Fe(001) (Fm-3m), 3.6 Å film | MEAM (force field) | surface energy: 2.30 J/m²; vs lab value: Fe (bcc, Im-3m): mean surface energy 2.1 J/m²
GeSiO4 (Pmn21), (100) surface, 4.2 Å film | DFT-PBE (remark: doubtful: it includes the strain energy of another functional's geometry) | surface energy: 2.03 J/m²
TiIrSi2(100) (Pmn21), 5.9 Å film | PET-OMat-S (machine-learned potential) | surface energy: 1.33 J/m²
ReGe2(100) (C2/m), 16.0 Å film | DFT (LDA) (remark: doubtful: it includes the strain energy of another functional's geometry) | surface energy: 1.87 J/m²